Computed values

Within HSE06 on r2SCAN geometries, an O atom (bonded to 1 Ga and 2 Zn; 2.66 Å from the defect) at an O vacancy (charge +2; the missing O was bonded to 2 Ga and 1 Zn; nearest metals Zn at 1.8 Å, Ga at 2.1 Å, Ga at 2.6 Å, Zn at 3.0 Å and Ga at 3.3 Å) in amorphous Ga-Zn oxide (Ga:Zn = 2:1) (remark: such values missed their lab check; a learned potential made the glass) is found to have a nuclear quadrupole coupling constant C_Q of ¹⁷O of 5.16 MHz.

Within LAK on r2SCAN geometries, an O atom (bonded to 4 Zn; 3.66 Å from the defect) at interstitial H (charge +1; as a hydroxyl; nearest metals In at 2.6 Å, In at 2.7 Å, In at 3.0 Å, In at 3.1 Å and In at 3.1 Å) in amorphous InZnO_x (In/Zn = 2/1) (remark: such values missed their lab check; a learned potential made the glass; includes a lasting rearrangement of the glass) is found to have a nuclear quadrupole coupling constant C_Q of ¹⁷O of 1.73 MHz.